hexagonal perovskite Nb4Ba5O15 by r²SCAN => modulus of rigidity (G) 63 GPa, Young's modulus (Y) 161 GPa
B2 RuSc by r²SCAN => modulus of rigidity (G) 59 GPa, Young's modulus (Y) 156 GPa [experimental value: Young's modulus 155 GPa (B2)]
hexagonal PtRh3LaB (P6/mmm) by r²SCAN => modulus of rigidity (G) 68 GPa, Young's modulus (Y) 182 GPa
Ca7Zr(BO3)6 (R-3) by r²SCAN => modulus of rigidity (G) 35 GPa, Young's modulus (Y) 96 GPa
tetragonal SnBeN2 (I-42d) by r²SCAN => modulus of rigidity (G) 101 GPa, Young's modulus (Y) 252 GPa
cubic SnNi2O4 (Fd-3m) by r²SCAN+U => modulus of rigidity (G) 60 GPa, Young's modulus (Y) 162 GPa
thortveitite-type dicalcium diarsenate by r²SCAN => modulus of rigidity (G) 39 GPa, Young's modulus (Y) 102 GPa
CuFe2GaTe4 (I-42m) by r²SCAN+rVV10 => modulus of rigidity (G) 20 GPa, Young's modulus (Y) 53 GPa